According to optB88-vdW, Cr substituting for Mn in a sheet of VMn3Te8 (1 in 9) (remark: doubtful) has a net spin moment of the cell of 29.79 μB. At the HSE06 level, the (100) face of CaZrP (No. 129) (film 6.2 angstroms in thickness) shows a work function of 3.49 eV. According to r2SCAN+rVV10, a neutral Ga-on-Ni antisite (Ga(Ni)) in VNiGa (No. 194) (36-site supercell, all Δμ = 0 relative to the elemental phases) (remark: doubtful) has a formation energy of 0.69 eV. According to r2SCAN, vanadium incorporated on the Zr sublattice in Zr2FePd9 (No. 123) (1 of 4 replaced) has a lattice constant a of 3.942 Å, a lattice constant c of 11.78 Å, a mean distance from the doped site to its 12 nearest neighbours of 2.776 Å and a change in volume per atom of -1.484 %. According to PBEsol0, Mg7ReP4N12 (No. 1) (close dopant pair) has a theoretical widest gap near the Fermi level of 2.038 eV and a theoretical gap between filled and empty levels of 2.038 eV. According to MS-PBEl, Fe incorporated on the Mg sublattice (FeMg) in α-trimagnesium dinitride (1 of 24 replaced) has a theoretical gap between filled and empty levels of 0.508 eV. At the PBEsol+U level, Bi substituting for Zn (6-fold site) in Zn2TiO4 (P4322) (1 in 8) shows a net spin moment of the cell of 1 μB and a largest spin moment on one atom of 0.739 μB. At the HSE06 level, the (11-20) face of CaBi2O6 (No. 162) (film 8.3 angstroms in thickness) shows a theoretical band gap of 2.33 eV. At the HSE06 level, the (110) face of HfV2O6 (No. 12) (film 6.5 angstroms in thickness) shows a mean distance to the nearest neighbour of 1.765 Å, a distance between the film's outermost nuclei of 5.981 Å and a shortest distance between two atoms of 1.677 Å. According to PBEsol, Al incorporated on the Ge sublattice (AlGe) (4-fold site) in SrAu2Ge2 (No. 67) (1 of 12 replaced) has a substitution energy of -0.41 eV. According to LDA (VWN), a (001)-cut slab of ScZnIn2 (film thickness ca. 7 Å, {0001} surface in the underlying hexagonal setting) (remark: doubtful) has a density of states within about 0.2 eV of the Fermi level of 0.695 states/eV per atom. At the r2SCAN+D3(BJ)-ATM level, triniobium germanide (Nb3Ge) (No. 63) shows a density of states within about 0.4 eV of the Fermi level of 0.621 states/eV per atom.